First-principles data

According to r²SCAN+rVV10, PH3/α-cristobalite SiO2(101) with 4.9 Si–CH3 nm⁻² (molecularly adsorbed at 0.61 per nm²) has a shortest non-bonded adsorbate H to surface O distance of 2.56 Å and a largest change in P-H bond length on adsorption of -0.001 Å.
At the RPBE level, interstitially dissolved carbon at the asymmetric 70° boundary between (10 -6 -4 1) and (8 -6 -2 -9) facing planes in hcp ruthenium (site at rank 59 of 94 in descending stability according to a machine-learned interatomic potential, solute atoms per area 0.99 nm⁻²) (remark: not checked against measurements) shows a segregation energy vs. lowest-energy bulk site in Ru (E_seg < 0: bound) of -0.06 eV.